{"compound": "MgCdZnO3", "space_group": "#8", "method": "DFT-PBEsol", "shear modulus (Hill average) [GPa]": 32.25, "Young's modulus (Hill average) [GPa]": 88.88, "Poisson's ratio (Hill average)": 0.378, "longitudinal speed of sound in a polycrystal [km/s]": 5.571, "transverse speed of sound in a polycrystal [km/s]": 2.469}
{"compound": "Zr2Ag3Ge", "space_group": "Pmm2", "method": "MACE-MPA-0 (machine-learned potential)", "shear modulus (Hill average) [GPa]": 30.35, "Young's modulus (Hill average) [GPa]": 82.50, "Poisson's ratio (Hill average)": 0.359, "longitudinal speed of sound in a polycrystal [km/s]": 4.037, "transverse speed of sound in a polycrystal [km/s]": 1.892, "elastic Debye temperature [K]": 238.1}
{"compound": "Sc2GaAlN4", "space_group": "#123", "method": "PET-OMat-S+D3(BJ) (machine-learned potential)", "shear modulus (Hill average) [GPa]": 155.1, "Young's modulus (Hill average) [GPa]": 373.2, "elastic constant C11 [GPa]": 453.8, "elastic constant C12 [GPa]": 70.25, "elastic constant C13 [GPa]": 118.7, "elastic constant C33 [GPa]": 363.6}
{"compound": "KRb2Ag3Sb2", "space_group": "#166", "method": "PET-MAD-S 1.6 (machine-learned potential)", "shear modulus (Hill average) [GPa]": 5.40, "Young's modulus (Hill average) [GPa]": 14.72, "elastic constant C11 [GPa]": 28.45, "elastic constant C12 [GPa]": 11.75, "elastic constant C13 [GPa]": 11.78, "elastic constant C33 [GPa]": 34.46}
{"compound": "RuCoNiAl3", "space_group": "#99", "method": "MACE-MPA-0 (machine-learned potential)", "shear modulus (Hill average) [GPa]": 100.5, "Young's modulus (Hill average) [GPa]": 253.7, "elastic constant C11 [GPa]": 284.1, "elastic constant C12 [GPa]": 132.0, "elastic constant C13 [GPa]": 117.4, "elastic constant C33 [GPa]": 302.2}
{"compound": "TaZr3CN3", "space_group": "Pmm2", "method": "DFT-PBEsol", "shear modulus (Hill average) [GPa]": 172.8, "Young's modulus (Hill average) [GPa]": 429.9, "Poisson's ratio (Hill average)": 0.244, "longitudinal speed of sound in a polycrystal [km/s]": 7.496, "transverse speed of sound in a polycrystal [km/s]": 4.360, "elastic Debye temperature [K]": 635.9}
{"compound": "Pb2Sn2Se2TeS", "space_group": "Cm", "method": "MACE-MPA-0 (machine-learned potential)", "shear modulus (Hill average) [GPa]": 13.08, "Young's modulus (Hill average) [GPa]": 34.11, "highest zone-centre vibration of the computed cell [cm⁻¹]": 159.4, "energy of mixing from PbSnSeTe and PbSnSeS in the C2/m structure [meV/atom]": 4.677, "Poisson's ratio (Hill average)": 0.304, "longitudinal speed of sound in a polycrystal [km/s]": 2.626}
{"compound": "KTaF6", "space_group": "#225", "method": "PBEsol+D3(BJ)-ATM", "shear modulus (Hill average) [GPa]": 5.80, "Young's modulus (Hill average) [GPa]": 15.67, "elastic constant C11 [GPa]": 47.33, "elastic constant C12 [GPa]": 2.62, "elastic constant C44 [GPa]": 1.20}